Computed values

When Si on La's site next to a vacancy of La in hexagonal La2O3 (P-3m1) (charge -1, spin 1/2, about C1 symmetry, nucleus: La with 7 O at 2.37 to 3.04 Å, 3.04 Å from the atom with the most spin) is calculated with DD-PBE0 on HSE06 geometries (remark: this charge is never the stable one; the isotropic part lacks core polarization), the isotropic ¹³⁹La hyperfine coupling a is -0.54 MHz and the axial ¹³⁹La hyperfine coupling b (A∥ = a + 2b) is 1.65 MHz.